First-principles data

[DFT-PBEsol] (010) Pd1 Sr1 Te3 Zr1 surface (P21/m), d_slab = 6.2 Å: vacuum work function = 4.16 eV
[r2SCAN+D3(BJ)-ATM] (0001) Ru3 Ta1 surface (P63/mmc), d_slab = 8.7 Å: vacuum work function = 4.55 eV
[MS0] (110) Fe1 Ga1 Hf1 Ir1 surface (F-43m), d_slab = 4.3 Å: vacuum work function = 4.17 eV
[WC] (110) Ag1 Cu1 La1 surface (C2/m), d_slab = 7.7 Å: vacuum work function = 1.75 eV
[SOGGA] Zr3Fe2Cu, (110) film, about 9 Å thick, with Au for the outermost Cu: vacuum work function = 4.05 eV
[v2-sregTM] (110) Al3 Nb2 surface (C2/m), d_slab = 9.7 Å: vacuum work function = 3.72 eV
[hybrid DFT (HSE06)] Se4 Sn3 (R-3m), two-dimensional (2D) nanosheet, 2-layer (remark: doubtful): vacuum work function = 5.18 eV
[r2SCAN+D3(BJ)-ATM] (100) Ag1 Al2 Cu4 surface (I4/mmm), d_slab = 6.0 Å (remark: doubtful: the cells may differ in a second way, such as a distortion that only some of them made, so their differences needn't come from the stated change): vacuum work function = 4.03 eV
[HISS] (110) Ag6 Au1 Zn2 surface (C2/m), d_slab = 11.4 Å: vacuum work function = 4.09 eV
[r2SCAN+D3(BJ)] (010) In2 Mg1 Sr8 surface (Immm), d_slab = 9.6 Å: vacuum work function = 2.50 eV
[hybrid DFT (HSE06)] (11-20) Au2 Sb1 Sn1 surface (R3m), d_slab = 8.3 Å: vacuum work function = 4.31 eV
[WC] (001) Au3 La1 Sr1 surface (Cmcm), d_slab = 4.6 Å: vacuum work function = 3.11 eV
[DFT (LDA)] (010) C1 Co1 La1 surface (P21/c), d_slab = 9.3 Å: vacuum work function = 2.83 eV
[DFT-PBEsol] ScPd7Ga2 (I4/mmm), (100) surface, 4.0 Å film: vacuum work function = 4.60 eV
[DFT (LDA)] (100) Ca1 P1 Zr1 surface (P4/nmm), d_slab = 18.5 Å: vacuum work function = 3.53 eV
[r2SCAN+SOC] BaPdP (P63/mmc), (11-20) surface, 4.2 Å film: vacuum work function = 2.68 eV